Simulation summary

Compound  Case  Theory  Remark  Initial-state O 1s binding-energy shift (relative to its element's mean in the defect-free film) [eV]  Initial-state O 1s binding-energy shift (relative to the same atom without the defect) [eV]
a-InGaZnO₄ (cooling rate 270 K/ps)  O atom (bonded to 1 In, 1 Ga and 1 Zn; 2.79 Å from the defect) at interstitial H (charge -1; as H on metal; nearest metals Zn at 1.7 Å, In at 1.8 Å, Ga at 2.5 Å, Zn at 3.3 Å and Zn at 3.3 Å)  r²SCAN  not checked against measurements; a learned potential made the glass; usually not the lowest form at this charge; without the cell's charged background, about 0.2 eV higher per unit of positive charge; with the core hole its sign may differ  -0.39  0.06